Simulation summary

| compound | space group | case | functional | surface energy [J m-2] |
|---|---|---|---|---|
| MgB(01-12) surface | R-3m, No. 166 | Mg termination above B | r2SCAN | 1.59 |
| BaCuSb(0001) surface | P6_3/mmc, No. 194 | a half layer of Ba termination above CuSb | r2SCAN+rVV10 | 0.98 |
| Ca3Si8P14(100) surface | P2_1/c, No. 14 | P termination above P, P and 2 Si | r2SCAN | 0.74 |
| In2Te(021) surface | Cmcm, No. 63 | In termination above In and Te | r2SCAN+rVV10 | 0.44 |
| Zn4B6O12S(110) surface | I-43m, No. 217 | a half layer of B termination above 2 O | r2SCAN | 1.49 |
| Fe5B2P | I4/mcm | (001) surface, ending in half a plane of P over 2 Fe | r2SCAN | 1.78 |
| Ca2Al2SiO7(001) surface | P2_1, No. 4 | O termination above CaSiO | r2SCAN | 1.66 |
| Sr3Ag2Al7(10-11) surface | R-3m, No. 166 | a half layer of Sr termination above Al, Sr and Ag | r2SCAN | 0.85 |
| Li2CdSiS4 | Pmn21 | (110) surface, ending in Cd over S | r2SCAN | 0.35 |
| Cu2HgSiTe2Se2(100) surface | C2, No. 5 | a half layer of Cu termination above Te | r2SCAN+rVV10 | 0.42 |
| YNiP(10-10) surface | P6_3/mmc, No. 194 | a half layer of Y termination above NiP | r2SCAN | 1.98 |
| YbHgSn(11-20) surface | P6_3mc, No. 186 | YbHgSn termination above YbHgSn | r2SCAN | 0.82 |
| Sc4GeSe3(100) surface | I4/mmm, No. 139 | Sc4GeSe3 termination above Sc4GeSe3 | r2SCAN | 0.61 |
| PtOF2(010) surface | Pca2_1, No. 29 | F termination above F and Pt | r2SCAN+rVV10 | 0.17 |
| Sc4GeTe4 | C2/m | (001) surface, ending in Te over Sc | r2SCAN+rVV10 | 0.43 |
| Tb3Cu3Sb4(110) surface | I-43d, No. 220 | a half layer of Sb termination above TbCu | r2SCAN | 1.14 |